Formula, Space group, Functional, Mean nearest-neighbour (NN) distance of yttrium for a coordination number of 6 [Å]
YSc2N3 (yttrium scandium nitride), "C2/m, No. 12", GGA-PBE, 2.363